Crystal, Space group, Case, Functional, Remark, Result
wurtzite MgTe, "P6_3mc, no. 186", "uniaxial [11-20] strain of -3%, laterally clamped", PET-MAD-S 1.6 (machine-learned potential), without LO-TO splitting, highest phonon wavenumber at q = 0 (without LO–TO splitting) 289 cm⁻¹
BS, "P-3m1, no. 164", -, r²SCAN+rVV10, -, atomic volume 13.9 A^3/atom
CaSe3, "Cmcm, no. 63", -, DFT (PBEsol), -, ω_max(Γ) of the simulation cell 270.1 cm⁻¹
Mg2Sb2O7, C2/m, -, r2SCAN meta-GGA, -, low-frequency dielectric constant 9.8
HfZrS2Te2, P3m1, -, optB88-vdW, -, lowest ω_opt(Γ) (< 0 if imaginary) 18.45 cm⁻¹
Cu3Ir3V2, "P-6m2, no. 187", -, AM05, -, density of states within about 0.2 eV of the Fermi energy 0.708 states/eV per atom
As4Pb2SiSn, "I-4, no. 82", -, BEEF-vdW, doubtful: the gap is so narrow that the bands may be inverted, reciprocal of the direction-averaged inverse hole effective mass 0.549 m0
GaOs, "Pm-3m, no. 221", lattice fixed to that of FeGa, HISS, without LO-TO splitting, highest phonon wavenumber at q = 0 (without LO–TO splitting) 188 cm⁻¹
Ag2Zn3Al3, R32, -, OFR2, doubtful: it includes the strain energy of another functional's geometry, enthalpy of formation 0.00 eV per atom
YScAu2Ge2, P3m1, "+1.6% biaxial strain in the (0001) plane, other dimensions held", DFT (PBEsol), -, lowest ω_opt(Γ) (< 0 if imaginary) 66.86 cm⁻¹
Ag3Bi2K3, "R-3m, no. 166", -, r²SCAN+D3(BJ)-ATM+SOC, -, atomic volume 31.0 A^3/atom
Mo5NbTa2, "I4/mmm, no. 139", -, r2SCAN meta-GGA, -, ρ(300 K) 4.7 uOhm cm
LiO6Sc2Ta, "R3, no. 146", -, MACE-MPA-0 (machine-learned potential), -, atomic volume 11.9 A^3/atom
GeMgO8Sb2, "C2/m, no. 12", -, r2SCAN meta-GGA, -, atomic volume 12.4 A^3/atom
Mg6O3SSe2, "P1, no. 1", "(100) biaxial strain, ε = +2%", SevenNet-0 (machine-learned potential), -, atomic volume 18.5 A^3/atom
Al2Ga2InSb5, "R3m, no. 160", -, optB86b-vdW, doubtful: it includes the strain energy of another functional's geometry, enthalpy of formation -0.11 eV per atom
cubic BaNbO3, -, -, DFT (PBEsol), -, enthalpy of formation -2.97 eV per atom
Hf3W2, "R-3m, no. 166", -, HSE06 hybrid DFT, without LO-TO splitting, highest phonon wavenumber at q = 0 (without LO–TO splitting) 204 cm⁻¹
Sc3Co2Ga, P4/mmm, "-3.6% uniaxial strain along [001], other dimensions held", WC, -, density of states within about 0.2 eV of the Fermi energy 0.493 states/eV per atom; spin polarization near the Fermi level 26.39 %; largest local magnetic moment (spin contribution) 0.606 μ_B
hexagonal Gd2O3, P-3m1, "-3.6% biaxial strain in the (10-10) plane, other dimensions held", HISS, -, lowest ω_opt(Γ) (< 0 if imaginary) 119.5 cm⁻¹
Al4Co3Ru, "P4/mmm, no. 123", -, DFT (PBEsol), -, atomic volume 11.8 A^3/atom
Pd5SeZn, "P4/mmm, no. 123", -, DFT (PBEsol), -, phonon-induced electrical resistivity parallel to the basal plane at room temperature 31.22 uOhm cm; e-ph resistivity at room temperature (I ∥ c) 18.78 uOhm cm; electron-phonon mass enhancement parameter λ 0.192; mean free path of electrons at room temperature 14.50 nm
arsenopyrite-type AsFeTe, -, -3% axial strain in the [010] direction, HISS, -, "computed direct band gap 1.807 eV; ΔE vs. the undeformed cell 13.31 meV atom⁻¹; σ (uniaxial, tension positive) -8.347 GPa"
GeLi2Se3, "Imm2, no. 44", -, r2SCAN meta-GGA, -, computed direct band gap 1.017 eV